MnAu2 (space group I4/mmm, #139), keeping the BeAu2 lattice / CHGNet 0.3.0 (machine-learned potential) (remark: doubtful: it relaxed to a cell whose proportions differ from the given one's by over 8%) / lowest q = 0 optical phonon frequency ν_opt (minus sign if imaginary): 74.42 cm⁻¹
Ge3Si5 (space group Cmm2) / optB88-vdW / lowest q = 0 optical phonon frequency ν_opt (minus sign if imaginary): 95.00 cm⁻¹
HgCd2SSe2 (space group Imm2) / PET-OMat-S (machine-learned potential) / lowest q = 0 optical phonon frequency ν_opt (minus sign if imaginary): 28.34 cm⁻¹
barium aluminum tantalate (space group P4/mmm, #123) / SevenNet-l3i5 (machine-learned potential) / lowest q = 0 optical phonon frequency ν_opt (minus sign if imaginary): 91.77 cm⁻¹